First-principles data

r2SCAN+rVV10 gives the antipolar Pbca phase of ZrO2 with Y substituted on 12.5% of the cation sites and 3.12% of the O sites vacant for charge compensation (-2% biaxial strain relative to the polar phase's (111) plane, lowest-energy orientation for this phase, one Zr28Y4O62 SQS cell) an average effective coordination number of Y of 6.8, an average length of bonds to Y of 2.282 angstrom, an average effective coordination number of Zr of 6.6, an average length of bonds to Zr of 2.132 angstrom, an average effective coordination number of O of 3.4 and an average length of bonds to O of 2.145 angstrom.
r2SCAN+rVV10 gives polar orthorhombic (Pca21) Hf0.5Zr0.5O2 with Y on 12.5% of the cation sites and compensating vacancies on 3.12% of the O sites (clamped to the polar phase's (001) plane at -2% biaxial strain, in its own lowest orientation, one quasi-random Hf14Zr14Y4O62 cell) an average effective coordination number of Y of 6.8, an average length of bonds to Y of 2.283 angstrom, an average effective coordination number of Hf of 6.5, an average length of bonds to Hf of 2.116 angstrom, an average effective coordination number of Zr of 6.5 and an average length of bonds to Zr of 2.136 angstrom.